First-principles data

When NbB3 (C2/c) is calculated with PBEsol, the SC transition temperature (mu star = 0.10) is 1.7 K and the SC transition temperature (mu star = 0.16) is 0.24 K.
When SrCaFe₂As₂F₂ (No. 99) is calculated with r2SCAN, the formation energy per atom is -2.02 eV atom⁻¹.
We ran r²SCAN + SOC on electron transport in ScAs₃S₆ (No. 11) (remark: The undoped crystal's own electrons and holes change the coefficient by 10 μV/K or more up to 10¹⁸ per cm³ at 900 K, and the second set's often at heavier doping and lower temperature too. Those values hang on the gap, and on giving electrons and holes the same relaxation time. r2SCAN usually makes a gap too narrow. HSE06 gives these bands a gap of 1.25 eV) and found that its maximum S²σ/τ at room temperature is 8.5 ×10¹⁰ W/(m K² s), its maximum S²σ/τ at 600 K is 17 ×10¹⁰ W/(m K² s) and its maximum S²σ/τ at 900 K is 25 ×10¹⁰ W/(m K² s).
When Ag2SnSiS4 (Pmn21) is calculated with r2SCAN (remark: without LO-TO splitting), the highest Γ-point phonon frequency is 523 cm⁻¹.
We ran HSE06 + SOC on holes in monazite-type CaSeO4 (P21/c) (remark: The holes are so heavy that they may hop rather than move in bands, which the calculation assumes) and found that its Seebeck coefficient at room temperature and a carrier concentration of 1e+18 cm⁻³ is 763 uV/K, its Seebeck coefficient at room temperature and a carrier concentration of 1e+19 cm⁻³ is 565 uV/K, its Seebeck coefficient at room temperature and a carrier concentration of 1e+20 cm⁻³ is 367 uV/K and its Seebeck coefficient at room temperature and a carrier concentration of 1e+21 cm⁻³ is 174 uV/K.
We ran r²SCAN+rVV10 on C₈H₄O₄Sn (No. 5) and found that its Sn-projected ⟨ωph⟩ is 112 cm⁻¹, its H-projected ⟨ωph⟩ is 1660 cm⁻¹, its C-projected ⟨ωph⟩ is 888 cm⁻¹ and its O-projected ⟨ωph⟩ is 487 cm⁻¹.
When Bi2MgS4 (C2/m) is calculated with r2SCAN, the atomic volume is 24.4 Å³ per atom.
We ran r2SCAN on MgZn₂WO₆ (No. 146) and found that its spontaneous polarization Ps is 57.1 μC cm⁻², its ferroelectric switching barrier (upper bound) is 9.3 meV/atom, its polar well depth ΔE per atom (upper bound) is 9.3 meV/atom, its upper bound on the ideal switching field is 3.8 MV/cm and its excess energy of the non-polar reference phase over the polar crystal is 9.3 meV/atom.
When MgZnHfO₄ (No. 74) (at a temperature of 600 K) is calculated with r2SCAN, the lattice contribution to the thermal conductivity parallel to a is 5.0 W/(m·K), the b-axis lattice thermal conductivity is 6.9 W/(m·K) and the lattice thermal conductivity κl in the c direction is 4.4 W/(m·K).
We ran r²SCAN+rVV10 on Cd3PCl3 (P-3m1) and found that its root-mean-square displacement of Cd along one axis at 0 K is 0.050 Å, its root-mean-square displacement of P along one axis at 0 K is 0.051 Å and its root-mean-square displacement of Cl along one axis at 0 K is 0.062 Å.
We ran r²SCAN + SOC on p-type carriers in CaMg₂Sb₂ (No. 164) (remark: The undoped crystal's own electrons and holes change the coefficient by 10 μV/K or more up to 10¹⁸ per cm³ at 900 K, and the second set's often at heavier doping and lower temperature too. Those values hang on the gap, and on giving electrons and holes the same relaxation time. r2SCAN usually makes a gap too narrow. HSE06 gives these bands a gap of 1.14 eV) and found that its Seebeck coefficient at 900 K and a carrier concentration of 1e+18 cm⁻³ is 523 uV/K, its Seebeck coefficient at 900 K and a carrier concentration of 1e+19 cm⁻³ is 364 uV/K, its Seebeck coefficient at 900 K and a carrier concentration of 1e+20 cm⁻³ is 190 uV/K and its Seebeck coefficient at 900 K and a carrier concentration of 1e+21 cm⁻³ is 73 uV/K.
We ran r²SCAN+rVV10 on PdB2S4O16 (P-1) and found that its mean force-constant self-term for Pd is 339 N/m, its mean force-constant self-term for B is 474 N/m, its mean force-constant self-term for S is 1239 N/m and its mean force-constant self-term for O is 418 N/m.